Pt3ZrMg2 (P-3m1), Zr_Pt⁰ (next to 4 Mg and 4 Zr), calculated in a cell of 36 atoms | r2SCAN meta-GGA | density of states N(E) averaged over approximately E_F ± 0.4 eV: 0.553 states/eV per atom
Al3RhMg2 (P63/mmc) | HSE06 hybrid DFT | density of states N(E) averaged over approximately E_F ± 0.4 eV: 0.318 states/eV per atom
quadruple perovskite CdCu3Fe4O12, V_Fe⁰, calculated in a cell of 40 atoms | GAM | density of states N(E) averaged over approximately E_F ± 0.4 eV: 0.332 states/eV per atom | spin polarization near the Fermi level: -14.13 % | net μ_spin per cell: 22.99 Bohr magnetons | largest atomic spin magnetic moment: 3.707 Bohr magnetons
Nb15Ru (Pm-3m), neutral Nb vacancy (site 2 of 4), 32-atom cell | r2SCAN meta-GGA | density of states N(E) averaged over approximately E_F ± 0.4 eV: 1.076 states/eV per atom
Sn2TaS3Se3 (P3m1) | HSE06+D3(BJ) | density of states N(E) averaged over approximately E_F ± 0.4 eV: 0.179 states/eV per atom | G_Hill: 30.30 GPa | aggregate Young's modulus Y (VRH): 74.87 GPa | elastic tensor component C11: 146.5 GPa | elastic tensor component C12: 40.48 GPa | elastic tensor component C13: 15.94 GPa
Pd2Si (P31m), Re_Si (site 2 of 2), 1 out of 9 | r2SCAN meta-GGA | density of states N(E) averaged over approximately E_F ± 0.4 eV: 0.311 states/eV per atom
CuCo7 (Fm-3m), Ag_Cu, 1 out of 4 | DFT (PBEsol) | density of states N(E) averaged over approximately E_F ± 0.4 eV: 1.159 states/eV per atom | spin polarization near the Fermi level: -66.91 % | net μ_spin per cell: 45.29 Bohr magnetons | largest atomic spin magnetic moment: 1.665 Bohr magnetons
NiCuO2 (P63/mmc), Mn_Ni, 1 out of 8 | r2SCAN meta-GGA | density of states N(E) averaged over approximately E_F ± 0.4 eV: 0.367 states/eV per atom | spin polarization near the Fermi level: 91.90 % | net μ_spin per cell: 11 Bohr magnetons | largest atomic spin magnetic moment: 2.955 Bohr magnetons
In3RhCa2 (R-3m), Sr_Ca, 1 out of 8 | r2SCAN meta-GGA | density of states N(E) averaged over approximately E_F ± 0.4 eV: 0.493 states/eV per atom
Rh7Sc4Ge6 (Im-3m), Hf_Sc, 1 out of 8 | HISS | density of states N(E) averaged over approximately E_F ± 0.4 eV: 0.301 states/eV per atom
In3Sc2La (P4/mmm), Ta_Sc, 1 out of 8 | DFT (PBEsol) | density of states N(E) averaged over approximately E_F ± 0.4 eV: 0.876 states/eV per atom
Sn5SiGe6 (P1), Ge_Sn⁰ (next to 1 Ge, 2 Si and 1 Sn), calculated in a cell of 24 atoms | DFT-LDA | density of states N(E) averaged over approximately E_F ± 0.4 eV: 0.121 states/eV per atom
CoFeMn2 (Pmm2), Al_Fe, 1 out of 8 | DFT-LDA | density of states N(E) averaged over approximately E_F ± 0.4 eV: 1.216 states/eV per atom
Cu3SrO4 (P4/mmm), V_O⁰, calculated in a cell of 32 atoms | r2SCAN meta-GGA | density of states N(E) averaged over approximately E_F ± 0.4 eV: 0.229 states/eV per atom | spin polarization near the Fermi level: 8.07 % | net μ_spin per cell: 4.071 Bohr magnetons | largest atomic spin magnetic moment: 0.654 Bohr magnetons
L12 Rh3Ta (Pm-3m) | r2SCAN meta-GGA | density of states N(E) averaged over approximately E_F ± 0.4 eV: 0.546 states/eV per atom
MoZr2SnS8 (C2/m), Sn_S⁰ (next to 1 Sn and 2 Zr), calculated in a cell of 24 atoms | DFT-LDA | density of states N(E) averaged over approximately E_F ± 0.4 eV: 0.301 states/eV per atom
Ga5AgCa6 (Cmmm) | EV93 | density of states N(E) averaged over approximately E_F ± 0.4 eV: 0.483 states/eV per atom
Zn5Y2Si (P21/m), Al_Zn (3-fold site), 1 out of 20 | DFT (PBEsol) | density of states N(E) averaged over approximately E_F ± 0.4 eV: 0.342 states/eV per atom
Pd3Rh (I4/mmm) | DFT (PBEsol) | density of states N(E) averaged over approximately E_F ± 0.4 eV: 1.624 states/eV per atom | spin polarization near the Fermi level: -2.18 % | largest atomic spin magnetic moment: 0.430 Bohr magnetons
Cd2Sc25N27 (R-3m), distant pair | BEEF-vdW | density of states N(E) averaged over approximately E_F ± 0.4 eV: 0.222 states/eV per atom
Fe2Co3Pd (P3m1), Ni substituting for Co (site 3 of 3), 16.7% Ni | WC | density of states N(E) averaged over approximately E_F ± 0.4 eV: 1.224 states/eV per atom | spin polarization near the Fermi level: -35.71 % | net μ_spin per cell: 19.26 Bohr magnetons | largest atomic spin magnetic moment: 2.610 Bohr magnetons
Ga8N3P3Sb2 (Cm) | DFT-LDA | density of states N(E) averaged over approximately E_F ± 0.4 eV: 0.107 states/eV per atom
TiMo2TaS8 (P-6m2), neutral Mo vacancy, 36-atom cell | r2SCAN+rVV10 (remark: doubtful) | density of states N(E) averaged over approximately E_F ± 0.4 eV: 0.341 states/eV per atom
PdNiGe (P-62m) | SOGGA | density of states N(E) averaged over approximately E_F ± 0.4 eV: 0.476 states/eV per atom | formation energy referenced to the P-62m phases of Pd2Ge and Ni2Ge: 92.09 meV atom⁻¹